Computed values

crystal	symmetry	case	theory	result
cubic Zr7N8	Fm-3m, cubic	spin-orbit: if heavy	DFT (r2SCAN)	logarithmic average phonon frequency ω_log in r2SCAN, including any spin-orbit correction 34.7 meV; defect-free London length λL calculated with r2SCAN, including the spin-orbit correction if any 41 nm; intrinsic coherence length ξ0 (r²SCAN, SOC-corrected where applicable) 234 nm; spread of the SC gap Δ(k) over the FS (r2SCAN, incl. any SOC correction) 67 %; electron–phonon coupling constant times mean square phonon energy (r2SCAN, including any spin–orbit correction) 1008 meV²
W3Re4Ir	P-6m2	-	DFT (r2SCAN)	heat of formation 0.09 eV/atom
monoclinic Zr8C3N4	C2/m, monoclinic	-	DFT (r2SCAN)	bulk modulus B0 227 GPa
RbTlIn2Se4	I422	temperature: 600, bands: hse06, carriers: electrons, doping: 19	phonons at Γ and the response to a field (r2SCAN+rVV10)	static permittivity entered in the AMSET transport calculation 21.0; effective polar phonon energy 10 meV
rhombohedral BaLaSbSe	R3m, rhombohedral	-	hybrid DFT (HSE06)	highest zone-centre vibrational wavenumber from HSE06, excluding the LO shift 142 1/cm; HSE06 integrated intensity of the strongest infrared band 450 km/mol per formula unit; ΣI_IR/V (all modes, HSE06) 8.37 km/mol per Å³; HSE06 IR intensity ratio I_max/ΣI 37 %
tetragonal W2Si3	I4/mmm, tetragonal	-	DFT (r2SCAN)	total magnetic moment per atom 0.00 μB/atom
hexagonal Ir6Sn5Bi	P-62m, hexagonal	(11-21) slab	DFT (r2SCAN)	surface energy 1.54 J/m2
trigonal Ti2NbTe6	P-31m, trigonal	spin-orbit: if heavy	Eliashberg theory (on r2SCAN's linear response, with PBEsol's spin-orbit correction)	superconducting transition temperature from isotropic Eliashberg theory 2.3 K; anisotropic Eliashberg Tc (r2SCAN, with any spin-orbit correction) 2.7 K; λ 0.68; logarithmic average phonon frequency ω_log in r2SCAN, including any spin-orbit correction 9.2 meV; γ (r2SCAN, with SOC correction if any) 20.65 mJ/(mol K²); defect-free London length λL calculated with r2SCAN, including the spin-orbit correction if any 87 nm
tetragonal TlAgS2	I-42d, tetragonal	-	DFT (r2SCAN)	G 13 GPa; Young's modulus 36 GPa
orthorhombic CsAuSiP2	Cmme, orthorhombic	-	DFT (r2SCAN)	total magnetic moment per atom 0.00 μB/atom
tetragonal W12Si23Bi4As	P4/nmm, tetragonal	-	DFT (r2SCAN)	volume 15.6 Å^3/atom
Cs2KSbF6	I4/m	(100) surface	r2SCAN+rVV10	surface energy 0.10 J/m2
monoclinic Gd2Mn2Ni5Cu3	P2/m, monoclinic	-	DFT (r2SCAN)	largest site-resolved magnetic moment 7.16 μB; magnetization 0.39 T; absolute spin polarisation at the Fermi level 40 %; energy of the lowest non-ferromagnetic order relative to the ferromagnetic state -80 meV per magnetic atom
rhombohedral Ra3(PO4)2	R-3m, rhombohedral	-	DFT (r2SCAN)	total magnetic moment per atom 0.00 μB/atom
cubic ordered BeTe0.25Se0.75	P-43m, cubic	-	DFT (r2SCAN)	total magnetic moment per atom 0.00 μB/atom
SiTe2	Fdd2	temperature: 900, bands: hse06, carriers: electrons, doping: 19	AMSET without the carriers' screening of phonons (r2SCAN's bands fitted to HSE06's, with spin-orbit coupling)	μe (AMSET, 900 K) 8 cm² V⁻¹ s⁻¹; second-best-axis μn at 900 K computed with AMSET 9 cm² V⁻¹ s⁻¹; relative contribution of polar optical phonons to electron scattering in the pure crystal at 900 K 92 %; Fröhlich scattering rate for electrons in the pristine material at 900 K 153.4 per ps; electron mobility at n = 10¹⁹ cm⁻³ and 900 K (AMSET) 7 cm² V⁻¹ s⁻¹; n-type electrical conductivity from AMSET at a carrier density of 10¹⁹ cm⁻³ and T = 900 K 11 S/cm